DFT results

(101) surface of α-cristobalite SiO2 with 4.9 Q³ silanols/nm², band of the Si-O stretch of OH bonded to Si (mixed with the bend of OH bonded to Si; motion of the slab's own bonds; 6 modes per cell) at the reacting site before the step O-H* + SiMe3(NEt2) → O-SiMe2(NEt2)* + CH4, 1.6 nm² cell
functional: PBEsol
remark: such values missed their lab check in r2SCAN+rVV10
harmonic wavenumber (intensity-weighted mean): 906 cm-1